Computed values

According to r²SCAN with a full core hole, an O atom (of a hydroxyl; neighbours Zn at 1.97 Å (which has 4 O), Zn at 2.01 Å (5 O), Zn at 2.05 Å (4 O); H at 0.980 Å; 0.98 Å from the defect) at interstitial H (charge +1; as a hydroxyl; nearest metals Zn at 2.3 Å, Zn at 2.4 Å, Ga at 2.5 Å, Zn at 2.5 Å and Zn at 2.6 Å) in amorphous Ga-Zn oxide (Ga:Zn = 1:2) (1 eV broadening, energy scale calibrated to ZnO's measured peak) (remark: such values missed their lab check; a learned potential made the glass) has an onset of the O K-edge absorption (where the cross-section reaches 0.25 Mb) of 534.28 eV, a centroid of the O K-edge absorption (over 528 to 548 eV) of 539.53 eV, a peak energy of the O K-edge absorption (1st of 2 peaks) of 536.8 eV and a peak energy of the O K-edge absorption (2nd of 2 peaks) of 543.9 eV.